Computed values

pyrite-type CdS2 | DFT (PBE) | mean atomic volume 22 Å³/atom
tetragonal SrCrP (P4/nmm, tetragonal) | DFT (r2SCAN) | magnetic moment 0.0 μB per atom
CuAl2-type Mo2B, treated as non-magnetic | DFT (r2SCAN) | shear modulus G 157 GPa | Young's modulus (Y) 402 GPa
tetragonal NaCrTe (P4/nmm, tetragonal) | r²SCAN+rVV10 | magnetic moment 0.0 μB per atom
hexagonal YAgGe (P-62m, hexagonal) | DFT (r2SCAN) | mean atomic volume 21 Å³/atom
melilite-type Ba2FeGe2O7 | r²SCAN+U | computed min. direct gap 1.91 eV
rhombohedral Na2Hf3BS4 (R-3m, rhombohedral) | DFT (r2SCAN) | E_f -1.5 eV/atom
rhombohedral LiTaWO6 (R3, rhombohedral) | DFT (r2SCAN) | E_f -2.7 eV/atom
cubic LuScOs2 (Fm-3m, cubic) | DFT (r2SCAN) | magnetic moment 0.0 μB per atom
PNH3Cl3 (Pmn21) | r²SCAN+D4 | E_f -0.6 eV/atom
trigonal LuCuS2 (P3m1, trigonal) | HSE06 with spin-orbit coupling | computed VBM–CBM gap 2.4 eV
rhombohedral Ra2TiPoO6 (R3m, rhombohedral) | r²SCAN+rVV10 | mean atomic volume 15 Å³/atom
orthorhombic Th2Se3S (Pmc21, orthorhombic) | r²SCAN+rVV10 | mean atomic volume 25 Å³/atom
monoclinic TlAlF4 (C2/c, monoclinic) | DD-r²SCANH with spin-orbit coupling | computed VBM–CBM gap 6.9 eV
CaTl2P2 (P63/mmc) | DFT (r2SCAN) | mean atomic volume 26 Å³/atom
tetragonal Ba2Ca2Sb2O (I4/mmm, tetragonal) | r²SCAN+rVV10 | mass density 4.85 g/cm³ | decomposition energy (negative if stable) -51 meV/atom | energy of cohesion 4.39 eV/atom
cubic Mg3Ag8In5 (Pm-3m, cubic), treated as non-magnetic | DFT (r2SCAN) | E_f -0.1 eV/atom
half-Heusler MnIrSb (F-43m) | DFT (r2SCAN) | mean atomic volume 19 Å³/atom
hexagonal Pt2Al2Sn (P63/mmc, hexagonal) | DFT (r2SCAN) | magnetic moment 0.0 μB per atom
Mn3Rh2Ir2 (I4/mmm) | DFT (PBE) | magnetic moment 0.0 μB per atom
LiMn8Ge3 (Imm2) | DFT (r2SCAN) | magnetic moment 0.4 μB per atom
SnGe4Te5 (I4/m) | r²SCAN+rVV10 | mean atomic volume 27 Å³/atom
TiAl3-type Pd3In | DFT (r2SCAN) | mean atomic volume 16 Å³/atom
monoclinic Ho2ScInO6 (C2/m, monoclinic) | the learned potential PET-OMat, at its own relaxed structure and not DFT's | volume after relaxation with a machine learning potential 12.37 Å³/atom | formation energy ΔEf with structures relaxed and evaluated by a machine-learned interatomic potential -3.010 eV/atom | energy relative to competing phases from a machine-learning potential at its own optimized geometries 85 meV/atom